Simulation summary

* non-crystalline In–Ga–Zn oxide with [In]:[Ga]:[Zn] = 2:1:1, O atom (bonded to 3 In at 2.07 to 2.12 Å), defect-free quenched configuration #4: r²SCAN with semicore states (remark: such values missed their lab check; a learned potential made the glass) ¹⁷O quadrupole coupling constant (C_Q) -3.69 MHz
* non-crystalline In–Ga–Zn oxide with [In]:[Ga]:[Zn] = 1:1:4, O atom (of a hydroxyl; neighbours Zn at 2.20 Å (which has 6 O), In at 2.22 Å (5 O), Zn at 2.30 Å (4 O), In at 2.53 Å (5 O); H at 0.984 Å; 0.98 Å from the defect) at interstitial H (charge -1; as a hydroxyl; nearest metals Zn at 2.2 Å, Zn at 2.7 Å, In at 2.7 Å, Zn at 2.7 Å and Zn at 2.8 Å): LAK on r²SCAN geometries (remark: such values missed their lab check; a learned potential made the glass; it may ionize in a larger cell; metals trap two of the electrons, and in HSE06 such forms are almost never as stable as charge +1) ¹⁷O quadrupole coupling constant (C_Q) -4.94 MHz, quadrupole asymmetry parameter η 0.35
* amorphous InGaZnO4, O atom (bonded to 2 Ga and 2 Zn; 2.73 Å from the defect) at interstitial H (charge +1; as a hydroxyl; nearest metals Zn at 2.3 Å, In at 2.5 Å, Zn at 2.6 Å, Ga at 2.6 Å and Zn at 2.8 Å): DFT-r2SCAN (remark: such values missed their lab check; a learned potential made the glass) ¹⁷O quadrupole coupling constant (C_Q) -4.30 MHz, quadrupole asymmetry parameter η 0.53
* non-crystalline In–Ga–Zn oxide with [In]:[Ga]:[Zn] = 5:1:3, O atom (bonded to 2 In and 1 Zn; 3.49 Å from the defect) at an O vacancy holding two H (charge +2; as one H on metal and a hydroxyl; the missing O was bonded to 3 In and 1 Ga; nearest metals Ga at 1.8 Å, In at 2.3 Å, In at 2.3 Å, In at 2.3 Å and In at 3.5 Å): HSE06 on r²SCAN geometries (remark: such values missed their lab check; a learned potential made the glass) ¹⁷O quadrupole coupling constant (C_Q) 2.51 MHz
* indium gallium oxide (amorphous, 2 In per 1 Ga), O atom (bonded to 3 In and 1 Ga; 3.59 Å from the defect) at interstitial H (charge +1; as a hydroxyl; nearest metals Ga at 2.5 Å, Ga at 2.6 Å, In at 2.7 Å, In at 2.8 Å and In at 2.9 Å): DFT-r2SCAN (remark: such values missed their lab check; a learned potential made the glass) ¹⁷O quadrupole coupling constant (C_Q) 1.77 MHz, quadrupole asymmetry parameter η 0.19
* non-crystalline In–Ga–Zn oxide with [In]:[Ga]:[Zn] = 4:1:1, O atom (bonded to 2 In and 1 Ga; 3.51 Å from the defect) at an O vacancy holding two H (charge +2; as one H on metal and a hydroxyl; the missing O was bonded to 2 In, 1 Ga and 1 Zn; nearest metals In at 1.6 Å, Ga at 2.4 Å, In at 2.5 Å, Zn at 2.8 Å and In at 3.7 Å): HSE06 on r²SCAN geometries (remark: such values missed their lab check; a learned potential made the glass) ¹⁷O quadrupole coupling constant (C_Q) 5.26 MHz
* am-In$_2$O$_3$, O atom (bonded to 4 In; 2.85 Å from the defect) at interstitial H (charge -1; as a hydroxyl; nearest metals In at 2.6 Å, In at 2.7 Å, In at 2.8 Å, In at 2.9 Å and In at 3.0 Å): LAK on r²SCAN geometries (remark: such values missed their lab check; a learned potential made the glass; metals trap two of the electrons, and in HSE06 such forms are almost never as stable as charge +1; includes a lasting rearrangement of the glass) ¹⁷O quadrupole coupling constant (C_Q) 1.43 MHz
* non-crystalline In–Ga–Zn oxide with [In]:[Ga]:[Zn] = 1:3:6, O atom (bonded to 2 Ga and 1 Zn; 3.01 Å from the defect) at an O vacancy holding two H (charge +2; as one H on metal and a hydroxyl; the missing O was bonded to 1 Ga and 3 Zn; nearest metals Ga at 1.8 Å, Zn at 2.1 Å, Zn at 2.3 Å, Zn at 2.8 Å and Zn at 3.3 Å): LAK on r²SCAN geometries (remark: such values missed their lab check; a learned potential made the glass; the structure isn't a minimum in HSE06) ¹⁷O quadrupole coupling constant (C_Q) 5.21 MHz
* non-crystalline In–Ga–Zn oxide with [In]:[Ga]:[Zn] = 4:2:3, O atom (bonded to 3 In and 1 Zn; 3.32 Å from the defect) at interstitial H (charge -1; as H on metal; nearest metals Zn at 1.6 Å, In at 2.1 Å, In at 2.9 Å, In at 3.0 Å and In at 3.1 Å): LAK on r²SCAN geometries (remark: such values missed their lab check; a learned potential made the glass; usually not the lowest form at this charge) ¹⁷O quadrupole coupling constant (C_Q) 2.15 MHz
* non-crystalline In–Ga–Zn oxide with [In]:[Ga]:[Zn] = 10:1:1, O atom (bonded to 2 In and 1 Ga; 2.75 Å from the defect) at interstitial H (charge -1; as a hydroxyl; nearest metals Ga at 2.4 Å, In at 2.4 Å, Zn at 2.6 Å, In at 2.8 Å and In at 3.1 Å): DFT-r2SCAN (remark: such values missed their lab check; a learned potential made the glass; metals trap two of the electrons, and in HSE06 such forms are almost never as stable as charge +1; includes a lasting rearrangement of the glass) ¹⁷O quadrupole coupling constant (C_Q) 5.40 MHz, quadrupole asymmetry parameter η 0.39
* amorphous In-Ga-Zn oxide (In:Ga:Zn = 2:1:3), O atom (bonded to 1 In, 1 Ga and 1 Zn; 3.81 Å from the defect) at an O vacancy (charge +2; the missing O was bonded to 1 In and 2 Zn; nearest metals Zn at 2.2 Å, Zn at 2.3 Å, In at 2.4 Å, Zn at 3.1 Å and In at 3.1 Å): HSE06 on r²SCAN geometries (remark: such values missed their lab check; a learned potential made the glass) ¹⁷O quadrupole coupling constant (C_Q) 4.75 MHz
* am-Ga$_2$O$_3$, O atom (neighbours Ga at 1.83 Å (which has 4 O), Ga at 1.85 Å (4 O), Ga at 2.12 Å (5 O); 3.38 Å from the defect) at an O vacancy holding one H (charge -1; as H on metal; the missing O was bonded to 3 Ga; nearest metals Ga at 1.8 Å, Ga at 1.9 Å, Ga at 2.4 Å, Ga at 3.3 Å and Ga at 3.6 Å): HSE06 on r²SCAN geometries (remark: such values missed their lab check; a learned potential made the glass; metals trap two of the electrons, and in HSE06 such forms are almost never as stable as charge +1) ¹⁷O quadrupole coupling constant (C_Q) 5.07 MHz, quadrupole asymmetry parameter η 0.51
* amorphous In-Ga-Zn oxide (In:Ga:Zn = 3:2:1), O atom (bonded to 3 In; 2.83 Å from the defect) at an O vacancy holding one H (charge +1; as H on metal; the missing O was bonded to 3 In and 1 Ga; nearest metals In at 1.9 Å, In at 2.2 Å, In at 2.6 Å, Ga at 2.7 Å and In at 3.8 Å): LAK on r²SCAN geometries (remark: such values missed their lab check; a learned potential made the glass) ¹⁷O quadrupole coupling constant (C_Q) 5.43 MHz
* gallium zinc oxide (amorphous, 2 Ga per 1 Zn), O atom (bonded to 3 Ga; 2.04 Å from the defect) at an O vacancy holding two H (charge +2; as one H on metal and a hydroxyl; the missing O was bonded to 3 Ga; nearest metals Ga at 1.6 Å, Ga at 2.0 Å, Ga at 2.3 Å, Zn at 3.1 Å and Ga at 3.2 Å): HSE06 on r²SCAN geometries (remark: such values missed their lab check; a learned potential made the glass) ¹⁷O quadrupole coupling constant (C_Q) 5.32 MHz
* non-crystalline In–Ga–Zn oxide with [In]:[Ga]:[Zn] = 3:1:2, O atom (bonded to 2 In and 1 Ga; 1.69 Å from the defect) at interstitial H (charge -1; as a hydroxyl; nearest metals Zn at 2.3 Å, Ga at 2.4 Å, Zn at 2.7 Å, In at 2.8 Å and Ga at 2.8 Å): LAK on r²SCAN geometries (remark: such values missed their lab check; a learned potential made the glass; it may ionize in a larger cell; metals trap two of the electrons, and in HSE06 such forms are almost never as stable as charge +1; includes a lasting rearrangement of the glass) ¹⁷O quadrupole coupling constant (C_Q) 4.02 MHz
* gallium zinc oxide (amorphous, 1 Ga per 5 Zn), O atom (bonded to 4 Zn; 3.94 Å from the defect) at an O vacancy (charge 0; the missing O was bonded to 4 Zn; nearest metals Zn at 1.5 Å, Zn at 1.7 Å, Zn at 2.0 Å, Zn at 2.1 Å and Zn at 2.8 Å): HSE06 on r²SCAN geometries (remark: such values missed their lab check; a learned potential made the glass) ¹⁷O quadrupole coupling constant (C_Q) -1.99 MHz
* indium gallium oxide (amorphous, 1 In per 1 Ga), O atom (bonded to 2 In and 1 Ga; 3.97 Å from the defect) at interstitial H (charge -1; as H on metal; nearest metals In at 1.9 Å, In at 2.3 Å, In at 2.7 Å, In at 3.2 Å and Ga at 3.4 Å): HSE06 on r²SCAN geometries (remark: such values missed their lab check; a learned potential made the glass; usually not the lowest form at this charge) ¹⁷O quadrupole coupling constant (C_Q) 5.63 MHz
* indium gallium oxide (amorphous, 1 In per 2 Ga), O atom (bonded to 1 In and 2 Ga; 3.00 Å from the defect) at interstitial H (charge -1; as H on metal; nearest metals Ga at 1.5 Å, In at 3.0 Å, In at 3.0 Å, Ga at 3.1 Å and Ga at 3.2 Å): HSE06 on r²SCAN geometries (remark: such values missed their lab check; a learned potential made the glass; usually not the lowest form at this charge) ¹⁷O quadrupole coupling constant (C_Q) 5.45 MHz
* indium zinc oxide (amorphous, 1 In per 2 Zn), O atom (bonded to 5 Zn at 2.02 to 2.26 Å), defect-free quenched configuration #2: HSE06 on r²SCAN geometries (remark: such values missed their lab check; a learned potential made the glass) ¹⁷O quadrupole coupling constant (C_Q) 2.08 MHz
* non-crystalline In–Ga–Zn oxide with [In]:[Ga]:[Zn] = 1:3:2, O atom (bonded to 1 In, 1 Ga and 1 Zn at 1.80 to 2.19 Å), defect-free quenched configuration #2: r²SCAN with semicore states (remark: such values missed their lab check; a learned potential made the glass) ¹⁷O quadrupole coupling constant (C_Q) 5.21 MHz
* indium gallium oxide (amorphous, 3 In per 1 Ga), O atom (bonded to 1 In and 2 Ga; 2.73 Å from the defect) at an O vacancy holding one H (charge -1; as H on metal; the missing O was bonded to 2 In and 2 Ga; nearest metals Ga at 2.0 Å, In at 2.2 Å, In at 2.4 Å, Ga at 2.5 Å and Ga at 3.3 Å): HSE06 on r²SCAN geometries (remark: such values missed their lab check; a learned potential made the glass; it may ionize in a larger cell; metals trap two of the electrons, and in HSE06 such forms are almost never as stable as charge +1; includes a lasting rearrangement of the glass) ¹⁷O quadrupole coupling constant (C_Q) 4.23 MHz
* gallium zinc oxide (amorphous, 1 Ga per 1 Zn), O atom (bonded to 2 Ga and 1 Zn; 3.54 Å from the defect) at an O vacancy (charge +2; the missing O was bonded to 1 Ga and 3 Zn; nearest metals Ga at 2.5 Å, Zn at 2.6 Å, Zn at 2.7 Å, Zn at 2.8 Å and Ga at 3.6 Å): DFT-r2SCAN (remark: such values missed their lab check; a learned potential made the glass; includes a lasting rearrangement of the glass) ¹⁷O quadrupole coupling constant (C_Q) 5.03 MHz, quadrupole asymmetry parameter η 0.65
* indium zinc oxide (amorphous, 1 In per 1 Zn), O atom (neighbours Zn at 1.85 Å (which has 4 O), In at 2.13 Å (6 O), In at 2.19 Å (6 O); 3.82 Å from the defect) at an O vacancy (charge 0; the missing O was bonded to 4 In; nearest metals In at 1.7 Å, In at 2.2 Å, In at 2.3 Å, In at 2.6 Å and Zn at 3.1 Å): DFT-r2SCAN (remark: such values missed their lab check; a learned potential made the glass; includes a lasting rearrangement of the glass) ¹⁷O quadrupole coupling constant (C_Q) 2.38 MHz, quadrupole asymmetry parameter η 0.42
* non-crystalline In–Ga–Zn oxide with [In]:[Ga]:[Zn] = 2:1:2, O atom (bonded to 2 In and 2 Zn at 1.91 to 2.16 Å), defect-free quenched configuration #3: r²SCAN with semicore states (remark: such values missed their lab check; a learned potential made the glass) ¹⁷O quadrupole coupling constant (C_Q) 2.60 MHz